First-principles data

We ran hybrid DFT (HSE06) on Sn on In's site with added H near the interface of amorphous HfO2 on amorphous In3GaZn2O8 (6.6 Å into the amorphous In3GaZn2O8 from interface 1) (remark: one site in one model; shallow levels aren't counted) and found that its stable charge q between the valence and conduction band edges of a-In3GaZn2O8 is 2 e.

When oxygen vacancy with 2 incorporated fluorine atoms near the interface of amorphous Al2O3 on amorphous In3GaZn2O8 (0.4 Å into the amorphous Al2O3 from interface 1) is calculated with HISS (remark: one site in one model; shallow levels aren't counted), the stable charge q between the valence and conduction band edges of a-In3GaZn2O8 is 0.00 e.